Crystal	System	Functional	Remark	Result
monoclinic (P21/c) HfO2 with K on 6.25% of the cation sites and compensating vacancies on 4.69% of the O sites	stress-free, one quasi-random Hf30K2O61 cell	PBEsol	-	mean static permittivity (at fixed strain) 17.8; lowest principal static permittivity (at fixed strain) 15.2; middle principal static permittivity (at fixed strain) 18.9; highest principal static permittivity (at fixed strain) 19.1
Zr-site co-substituted SrZrO<sub>3</sub> perovskite (1 In + 1 Ta, 8-f.u. cell)	lowest-energy configuration found, zero stress, SG P-1, pseudocubic a ≤ b ≤ c, single-domain, 0 K, strain held fixed	PBEsol	the same calculation in r2SCAN+rVV10 missed its lab check	mean static permittivity 37.5; static permittivity along a 41.0; static permittivity along b 38.4; static permittivity along c 33.3
P21/c ZrO<sub>2</sub> with 18.8% of the cations replaced by Pr, charge-balanced by O vacancies at 4.69% site concentration	zero stress, one Zr<sub>26</sub>Pr<sub>6</sub>O<sub>61</sub> special quasirandom structure (SQS)	HSE06	-	mean static permittivity (at fixed strain) 20.4; lowest principal static permittivity (at fixed strain) 18.0; middle principal static permittivity (at fixed strain) 20.7; highest principal static permittivity (at fixed strain) 22.5
m-phase ZrO<sub>2</sub> (P21/c) with a tin content of 6.25% of all cations	polar-phase (001) in-plane lattice, ε<sub>∥</sub> = -2%, this phase in its lowest-energy epitaxial orientation, single quasirandom Zr<sub>30</sub>Sn<sub>2</sub>O<sub>64</sub> supercell	PBEsol	not checked against measurements	mean static permittivity (at fixed strain) 19.5; static permittivity normal to the film (at fixed strain, with its long axis along the film's normal and its twofold axis in the film's plane) 16.5; mean optical permittivity 5.31; lowest principal static permittivity (at fixed strain) 16.2; middle principal static permittivity (at fixed strain) 20.5; highest principal static permittivity (at fixed strain) 21.8
BaZrO<sub>3</sub>-based perovskite alloy with 1 Nb on the Zr sublattice and 1 N on the O sublattice per 8 formula units	lowest-energy configuration found, zero stress, space group P4, pseudocubic axes a ≤ b ≤ c, single-domain response at 0 K and constant strain	LDA	the same calculation in r2SCAN+rVV10 missed its lab check	mean static permittivity 56.4; static permittivity along a 61.9; static permittivity along b 61.9; static permittivity along c 45.4
Sc/V co-substituted Pca2₁ HfO<sub>2</sub> (Sc on 3.12% of cation sites, V on 3.12% of cation sites)	zero stress, one Hf<sub>30</sub>ScVO<sub>64</sub> special quasirandom structure (SQS)	PBEsol	-	mean static permittivity (at fixed strain) 25.6; static permittivity along the long axis a (at fixed strain) 24.1; static permittivity along b (at fixed strain) 26.8; static permittivity along the polar axis c (at fixed strain) 25.9
monoclinic (P21/c) Hf0.5Zr0.5O2 with N on 3.12% of the anion sites and F on 3.12% of the anion sites	stress-free, one quasi-random Hf16Zr16O60N2F2 cell	PBEsol	-	mean static permittivity (at fixed strain) 19.1; lowest principal static permittivity (at fixed strain) 16.1; middle principal static permittivity (at fixed strain) 20.0; highest principal static permittivity (at fixed strain) 21.2
anatase TiO2 with 1 Ga for Ti and 1 V for Ti in 16 formula units	lowest arrangement found, stress-free, space group P1, the ideal anatase cell's axes a ≤ b, single domain at 0 K and fixed strain	LDA	the same calculation in r2SCAN+rVV10 missed its lab check; the cell is polar, so this may be a frozen ferroelectric's response	mean static permittivity 43.8; static permittivity along a 55.5; static permittivity along b 44.7; static permittivity along c 31.2
tetragonal (P42/nmc) Hf<sub>0.5</sub>Zr<sub>0.5</sub>O<sub>2</sub> co-doped with 6.25 at.% Y and 3.12 at.% W (cation basis)	zero stress, one Zr<sub>15</sub>Hf<sub>14</sub>Y<sub>2</sub>WO<sub>64</sub> special quasirandom structure (SQS)	LDA	the same calculation in r2SCAN+rVV10 missed its lab check	mean static permittivity (at fixed strain) 38.1; lowest principal static permittivity (at fixed strain) 25.0; middle principal static permittivity (at fixed strain) 36.7; highest principal static permittivity (at fixed strain) 52.5
polar o-Hf<sub>0.5</sub>Zr<sub>0.5</sub>O<sub>2</sub> with 6.25% of the cations replaced by Mg and 3.12% of the O sites left vacant as compensation	(111) film, biaxial strain ε = -2%, one quasi-random cation arrangement in a Hf<sub>15</sub>Zr<sub>15</sub>Mg<sub>2</sub>O<sub>62</sub> cell	r2SCAN	not checked against measurements	mean static permittivity (at fixed strain) 23.4; static permittivity normal to the film (at fixed strain) 25.3; mean optical permittivity 4.73; static permittivity along the long axis a (at fixed strain) 19.2; static permittivity along b (at fixed strain) 23.3; static permittivity along the polar axis c (at fixed strain) 27.5
polar orthorhombic (Pca21) HfO2 with Tb on 6.25% of the cation sites and compensating vacancies on 1.56% of the O sites	stress-free, one quasi-random Hf30Tb2O63 cell	r2SCAN+rVV10	-	mean static permittivity (at fixed strain) 21.2; static permittivity along the long axis a (at fixed strain) 18.8; static permittivity along b (at fixed strain) 22.4; static permittivity along the polar axis c (at fixed strain) 22.3
Y/P co-substituted Pca2₁ Hf<sub>0.5</sub>Zr<sub>0.5</sub>O<sub>2</sub> (Y on 6.25% of cation sites, P on 6.25% of cation sites)	zero stress, one Hf<sub>14</sub>Zr<sub>14</sub>Y<sub>2</sub>P<sub>2</sub>O<sub>64</sub> special quasirandom structure (SQS)	r2SCAN	-	mean static permittivity (at fixed strain) 24.3; static permittivity along the long axis a (at fixed strain) 20.6; static permittivity along b (at fixed strain) 24.2; static permittivity along the polar axis c (at fixed strain) 28.1
m-phase Hf<sub>0.75</sub>Zr<sub>0.25</sub>O<sub>2</sub> (P21/c) with a silicon content of 3.12% of all cations	zero stress, one Hf<sub>23</sub>Zr<sub>8</sub>SiO<sub>64</sub> special quasirandom structure (SQS)	r2SCAN	-	mean static permittivity (at fixed strain) 18.0; lowest principal static permittivity (at fixed strain) 15.1; middle principal static permittivity (at fixed strain) 18.3; highest principal static permittivity (at fixed strain) 20.5
polar orthorhombic Pca21 phase of HfO<sub>2</sub> with selenium on 6.25% of the anion sites	no external stress, supercell composition Hf<sub>32</sub>O<sub>60</sub>Se<sub>4</sub>	PBEsol	-	mean static permittivity (at fixed strain) 25.7; static permittivity along the long axis a (at fixed strain) 25.1; static permittivity along b (at fixed strain) 25.9; static permittivity along the polar axis c (at fixed strain) 26.2
(001)-oriented BaTiO<sub>3</sub>/BaZrO<sub>3</sub> perovskite superlattice	2 and 2 cation planes in turn, stress-free, space group Pnc2, pseudocubic axes a ≤ b, single domain at 0 K and fixed strain	r2SCAN+rVV10 with PBEsol's Born charges and ε∞	this method missed its lab check; the cell is polar, so this may be a frozen ferroelectric's response	mean static permittivity 39.0; static permittivity normal to the layers 55.1; static permittivity along a 30.9; static permittivity along b 30.9; static permittivity along c 55.1
tetragonal (P42/nmc) HfO<sub>2</sub> co-doped with 6.25 at.% Sr and 6.25 at.% Mo (cation basis)	zero stress, one Hf<sub>28</sub>Sr<sub>2</sub>Mo<sub>2</sub>O<sub>64</sub> special quasirandom structure (SQS)	r2SCAN	the same calculation in r2SCAN+rVV10 missed its lab check; the tetragonal cell is distorted, and is tetragonal only on average	mean static permittivity (at fixed strain) 31.7; lowest principal static permittivity (at fixed strain) 23.6; middle principal static permittivity (at fixed strain) 32.1; highest principal static permittivity (at fixed strain) 39.3
monoclinic (P21/c) Hf0.25Zr0.75O2 with Y on 6.25% of the cation sites and compensating vacancies on 1.56% of the O sites	stress-free, one quasi-random Zr23Hf7Y2O63 cell	r2SCAN+rVV10	-	mean static permittivity (at fixed strain) 18.7; lowest principal static permittivity (at fixed strain) 15.9; middle principal static permittivity (at fixed strain) 19.3; highest principal static permittivity (at fixed strain) 20.9
Ruddlesden-Popper Sr4Hf3O10	(001) film at -2% biaxial strain, space group P21/c, the ideal Ruddlesden-Popper cell's axes a ≤ b, single domain at 0 K and fixed strain	LDA	not checked against measurements; the Ruddlesden-Popper cell can't hold tilts that may lower it	mean static permittivity 26.4; static permittivity normal to the film 18.7; static permittivity along a 30.3; static permittivity along b 30.3; static permittivity along c 18.7
polar o-HfO<sub>2</sub> with 6.25% of the cations replaced by Lu and 1.56% of the O sites left vacant as compensation	(001) film, biaxial strain ε = -2%, one quasi-random cation arrangement in a Hf<sub>30</sub>Lu<sub>2</sub>O<sub>63</sub> cell	r2SCAN+rVV10	not checked against measurements	mean static permittivity (at fixed strain) 19.4; static permittivity normal to the film (at fixed strain) 21.0; mean optical permittivity 4.69; static permittivity along the long axis a (at fixed strain) 17.2; static permittivity along b (at fixed strain) 20.1; static permittivity along the polar axis c (at fixed strain) 21.0
rutile TiO<sub>2</sub> with 2 In_Ti and 1 V_O per 24-f.u. cell	most stable of the configurations considered, sp. gr. P1, a ≤ b (ideal rutile axes), single domain at 0 K, cell fixed at its stress-free shape and volume	PBEsol	the same calculation in r2SCAN+rVV10 missed its lab check; the rutile cell can't hold a distortion that may lower it; a very soft mode makes the permittivity uncertain along one axis; the cell is polar, so this may be a frozen ferroelectric's response; undoped rutile TiO2 comes out much too soft	mean static permittivity 321; static permittivity along a 177; static permittivity along b 149; static permittivity along c 640
polar orthorhombic (Pca21) HfO2 with Mg on 6.25% of the cation sites and compensating vacancies on 3.12% of the O sites	(111) film at -2% biaxial strain, one quasi-random Hf30Mg2O62 cell	r2SCAN	not checked against measurements	mean static permittivity (at fixed strain) 20.6; static permittivity normal to the film (at fixed strain) 22.6; mean optical permittivity 4.57; static permittivity along the long axis a (at fixed strain) 17.9; static permittivity along b (at fixed strain) 21.0; static permittivity along the polar axis c (at fixed strain) 22.8
tetragonal (P42/nmc) Hf0.5Zr0.5O2 with Sr on 3.12% of the cation sites and Ta on 6.25% of the cation sites	stress-free, one quasi-random Zr15Hf14Ta2SrO64 cell	LDA	the same calculation in r2SCAN+rVV10 missed its lab check; the tetragonal cell is distorted, and is tetragonal only on average	mean static permittivity (at fixed strain) 36.2; lowest principal static permittivity (at fixed strain) 24.6; middle principal static permittivity (at fixed strain) 35.4; highest principal static permittivity (at fixed strain) 48.6
rutile-type TiO<sub>2</sub> with 1 Y and 1 V substituted on the Ti sublattice per 16-formula-unit cell	Cm symmetry, lowest in energy of the configurations tested, zero-stress cell, axes as in ideal rutile (a ≤ b), single domain at constant strain and 0 K	PBEsol	the same calculation in r2SCAN+rVV10 missed its lab check; the rutile cell can't hold a distortion that may lower it; the cell is polar, so this may be a frozen ferroelectric's response; its symmetry isn't settled; undoped rutile TiO2 comes out much too soft	mean static permittivity 225; lower bound on the static permittivity along a 150; lower bound on the static permittivity along b 150; static permittivity along c 303
HfO<sub>2</sub>:Sc,V (6.25 and 6.25 cat%, respectively) in the monoclinic P21/c phase	zero stress, one Hf<sub>28</sub>Sc<sub>2</sub>V<sub>2</sub>O<sub>64</sub> special quasirandom structure (SQS)	PBEsol	-	mean static permittivity (at fixed strain) 25.1; lowest principal static permittivity (at fixed strain) 15.9; middle principal static permittivity (at fixed strain) 24.1; highest principal static permittivity (at fixed strain) 35.3